Calculated properties

Task: estimate the r2SCAN result for a neutral F interstitial in FrIBrCl [R3m] (32-atom cell, from the pure elements).
Answer: formation energy -0.78 eV

Q: What does rMS-RPBEl give for La2ZnPtO6 [No. 14] (remark: doubtful: it includes the strain energy of another functional's geometry)?
A: The formation energy is -2.07 eV per atom.

Q: What does EV93 give for a (100)-oriented surface of LaNiGeN [No. 129] (7.6 Å film)?
A: The calculated band gap is 0.00 eV.

Task: estimate the r2SCAN result for Ba3SrSeTe3 [No. 38].
Answer: formation energy -2.14 eV per atom

Q: What does r2SCAN give for a neutral Si vacancy in LaNi4Si [Cmmm] (36-atom cell)?
A: The density of states within about 0.4 eV of the Fermi level is 0.583 states/eV per atom.

Task: estimate the PBEsol result for La3IrIn3Sn2 [P-62m].
Answer: bulk modulus 73 GPa

Task: estimate the PBEsol result for RbLiGeF6 [No. 149].
Answer: formation energy -2.77 eV per atom

Q: What does HSE06 give for neutral antisite C on the Ni sublattice in ScCo2NiC [No. 123] (30-atom cell, from the pure elements) (remark: doubtful: it includes the strain energy of another functional's geometry)?
A: The formation energy is 2.55 eV.

Q: What does revTPSS give for a (11-20)-oriented surface of CsRbY2Se4 [No. 187] (10.4 Å film)?
A: The electron affinity is 2.13 eV.

Q: What does SevenNet-0 (machine-learned potential) give for O on the N site in Zr3TiN [No. 166] (1 in 7)?
A: The substitution energy is -1.47 eV.

Task: estimate the r2SCAN result for Fe on the Al site (site 2 of 3) in WAl5 [No. 182] (1 in 40).
Answer: density of states within about 0.4 eV of the Fermi level 0.201 states/eV per atom, spin polarisation near the Fermi level -9.34 % and largest spin moment on one atom 2.850 μB

Q: What does HSE06 give for Li substituting for Bi (site 2 of 2) in BiTaO4 [P-1] (1 in 4)?
A: The substitution energy is 1.65 eV.

Task: estimate the r2SCAN result for Ta3NbO10 [Pm].
Answer: volume 17.3 Å³ per atom

Task: estimate the HSE06 result for Zn substituting for Sn (site 2 of 3) in La4GaSn3 [Pmm2] (1 in 12).
Answer: substitution energy 1.74 eV

Task: estimate the HSE06 result for ordered Ge0.2Si0.8C [No. 5].
Answer: calculated widest gap near the Fermi level 1.593 eV and calculated gap between filled and empty levels 1.593 eV

Q: What does r2SCAN+rVV10 give for Mn2AlO6 [No. 162]?
A: The formation energy is -2.23 eV per atom.